Calculated properties

Compound & Space group & Case & Method & Orientationally averaged lattice thermal conductivity κ$_{lat}$ with boundary scattering in 50 nm grains and the mass of one element changed (r²SCAN-BTE, T = 300 K) [W/(m·K)] \\
\hline
ordered Hg$_{0.25}$Zn$_{0.75}$Se & P-43m & temperature: 300, grain: 50, mass of: Hg, mass: 65.4 & Boltzmann equation in r²SCAN+rVV10, with Hg's mass set to 65.4 & 2.49 \\